SiO₂/Si(110) stack, O atom (bonded to 2 Si at 1.62 Å with an angle of 127°; 2.2 Å from the defect's centre; 5.3 Å into the amorphous SiO2 from the interface) at a Si dangling bond (backed by three O) with added Cl (charge 0; 4.6 Å into the amorphous SiO2 from the interface) in a stack by r2SCAN ΔSCF on HSE06 geometries (remark: atoms' shifts narrowly missed their lab check; one small model of the interface) => core-level shift (CLS) of O 1s from its mean binding energy inside the pristine (defect-free) amorphous SiO₂ 0.02 eV
heterobilayer with GaS on top of polar CuGaP₂Se₆, √3×√3 GaS on the Cu-free side of the 1×1 polar layer, rotated 30°, polar layer strained to match and polarized away from the interface by optB86b-vdW (remark: not checked against measurements; the polarity is only the starting one, as the polar layer doesn't keep both) => valence band offset (GaS VBM minus polar-layer VBM) -1.148 eV, E_v of GaS (vacuum level below the polar layer set to zero) -6.231 eV
Co(CO)₃(NO)* → Co(CO)₃* + NO* on Co-precovered, Si-terminated CoSi₂(111) (5.4 Co/nm²), surface cell area 1.12 nm² by r2SCAN+rVV10//rev-vdW-DF2 (remark: the same calculation in rev-vdW-DF2 missed its lab check on clean surfaces' barriers; may include the slab's own magnetism; an adsorbed state may be short-lived; it may split as it lands) => forward activation barrier from the adsorbed reactant 0.66 eV
the gas-phase protolysis TiCl3F + HCl → TiCl4 + HF by ωB97X-D3(BJ) => Ti–F bond distance (reacting bond, first reactant) 1.73 Å, first-reactant Mayer bond order for the Ti–F bond that undergoes reaction 1.03, Ti partial charge in the first reactant (Hirshfeld scheme) 0.52 e, length of the hydrogen–chlorine bond that reacts in the second reactant 1.28 Å, Mayer's bond order for the reacting hydrogen-chlorine bond in the second-listed reactant 0.99
InGaZnO₄ (amorphous, quench rate = 3 K/ps), O atom (neighbours Ga at 1.86 Å (which has 4 O), Ga at 1.89 Å (4 O), In at 2.17 Å (4 O); 2.4 Å from the defect) at an O vacancy (charge 0; the missing O was bonded to 2 In and 1 Ga; nearest metals In at 1.4 Å, In at 2.3 Å, Ga at 2.4 Å, In at 3.1 Å and Zn at 3.2 Å), convolved with a 1 eV broadening function, energies calibrated on the observed peak of ZnO by r2SCAN with half a core hole (remark: not checked against measurements; a learned potential made the glass) => oxygen K-edge photoabsorption cross section at peak 1 of 3 1.12 Mb, X-ray absorption cross-section σ at the 2nd of 3 O K-edge peaks 1.10 Mb, O K-edge NEXAFS cross section at the 3rd of 3 maxima 0.48 Mb
amorphous Ga-Zn oxide (Ga:Zn = 5:1), O atom (bonded to 2 Ga and 1 Zn; 3.08 Å from the defect) at an O vacancy with one H 2.1 Å away (charge -1; as H on metal; the missing O was bonded to 3 Ga; the metals nearest to the vacant site are Ga at 1.5 Å, Ga at 1.7 Å, Ga at 2.5 Å, Ga at 3.5 Å and Zn at 3.5 Å) by DFT-r2SCAN (remark: such values missed their lab check; a learned potential made the glass; metals trap two of the electrons) => NQCC C_Q for ¹⁷O 5.03 MHz, asymmetry parameter of the nuclear quadrupole interaction 0.47
interstitially incorporated Ge close to where the HfO₂/SiO₂ stack meets a strained Si₀.₇₅Ge₀.₂₅(001) layer pseudomorphic to Si, 1.4 Å into the amorphous SiO2 from interface 4, the lower (001) face of Si0.75Ge0.25 against SiO2, bonded to 3 O at charge +2, bonded to 1 H + 1 O + 2 Si at charge 0 by DFT-HSE06 (remark: one site in one model; a metastable level; its depth differs with its charge; this method missed its lab check; includes rebonding) => trap energy E_T − E_v in Si₀.₇₅Ge₀.₂₅ band-edge reference, vertical transition +2 → +1 0.99 eV, E_relax after vertical transition (+2 → +1) 0.90 eV, total mass-weighted displacement, +2/+1 43.0 amu^½ Å
encounter complex in the gas-phase protolytic reaction of AlCl₂F with HCl yielding AlCl₃ and HF, S = 0 by ωB97X-D3(BJ) => entropy with respect to the infinitely separated reactants (298 K, 1 bar) -120.2 J/(mol K), Hirshfeld partial charge summed over the first reactant's atoms -0.28 e
bare Mo(110), band of the rock of CH3 bonded to Mo and Si (mixed with the rock of CH3 bonded to Si; the highest in wavenumber of 3 such; one mode per cell) at the reacting site after the step SiMe3(NMe2) → SiMe3* + NMe2*, 1.1 nm² cell by r2SCAN+rVV10 (remark: the product may have lower forms) => relative weight of the specified vibration in the band 62 %
AlEt3 adsorbed on W(110), with half a layer of O in threefold hollows (2×1), coverage 0.88 per nm², reacted: split into AlC4H10 (on O) and C2H5 (on W), 1 Al-C bond opened by rev-vdW-DF2 (remark: not checked against measurements; counts from the monomer, though the vapour can be largely dimers; other products may be lower) => energy change on reactive adsorption of the gas-phase molecule (negative if exothermic) -2.39 eV
clean (101̄0)-oriented GaN surface, Xe atom (bonded to 2 F) of intact adsorbed XeF2, θ = 1.01 nm⁻² by PBEsol ΔSCF on r2SCAN+rVV10 geometries (remark: not checked against measurements; at best metastable, as a reacted form is lower; less sure, as electrons probably drifted into a level that the hole pulls down) => ΔE_B(Xe 3d5/2) relative to Xe bound to 2 F in XeF₂(g) -3.96 eV
dissociation of adsorbed SiCl₄ into adsorbed SiCl₃ and adsorbed Cl on the Si-terminated (021) surface of ZrSi₂ (c < a < b setting) by RPBE//rev-vdW-DF2 (remark: DFT didn't follow the whole path) => E_a,app (from the gas-phase reactant) 0.95 eV
Cu in Fm-3m, Mn-S pair (Mn on Cu's site and S on Cu's site), 108-site supercell, 2.50 Å apart, on lattice sites 2.53 Å apart, sharing 4 host neighbours by DFT-r2SCAN => relaxation volume change ΔV_rel on pairing -0.1 Å3, max. displacement of a matrix atom 0.10 Å, Bader charge on Mn 0.76 e, shortest Mn-Cu interatomic distance 2.57 Å, off-center displacement of Mn 0.03 Å, Bader charge on S -0.80 e
[GeCl(H₂O)₂]⁺(aq) + Cl⁻(aq) ⇌ [GeCl₂(H₂O)](aq) + H₂O by PBE0-D3(BJ)/SMD//B3LYP-D4 with no outer waters (remark: the same calculation in ωB97M-V/SMD missed its lab check; the method's mean absolute error on like measurements is 10.0 log units) => log stability constant (log₁₀ K) at 25 °C 13.4
V-doped 2H-WS₂ (P63/mmc) with 3.12% of W sites substituted (5.7×10²⁰ cm⁻³), layered bulk crystal, periodic neutral dopants, pristine r2SCAN+rVV10 cell, no SOC by r2SCAN on r2SCAN+rVV10 geometries (remark: the same calculation in HSE06 missed its lab check) => conductivity effective mass of the undoped host with the same number of holes in the rigid-band model 0.765 m₀, unscreened free-carrier plasma energy from rigid emptying of the undoped host's valence bands to the same hole concentration 1.02 eV
fluorinated monoclinic HfO₂(1̄11) surface at a F coverage of 18.3 nm⁻², ligand transfer F* + B(OCH3)3 → OCH3* + BF(OCH3)2, which hands OCH3 to a top Hf atom (originally bonded to 5 F and 3 O), 1.31 nm² surface cell by r2SCAN+rVV10 (remark: the starting site has a lower form; the surface is metastable, as it has a lower form) => ZPE correction to the activation energy from the adsorbed state -0.06 eV, zero-point vibrational energy correction to the TS energy, with separated reactants as the zero of energy 0.04 eV, zero-point energy correction to the pre-reaction adsorption energy 0.1 eV